{"compound": "orthorhombic BaGa5PdPt", "space_group": "Imm2", "method": "r2SCAN", "imaginary part of the interband dielectric function at 3 eV": 9.3, "imaginary part of the interband dielectric function at 5 eV": 6.9}
{"compound": "monoclinic distrontium diborate", "space_group": "P2_1/c", "method": "r2SCAN", "B 2p orbital occupancy per atom": 1.1, "normalized first moment of the occupied B 2p projected density of states about the VBM [eV]": -4.07, "O 2p orbital occupancy per atom": 5.1, "normalized first moment of the occupied O 2p projected density of states about the VBM [eV]": -2.33}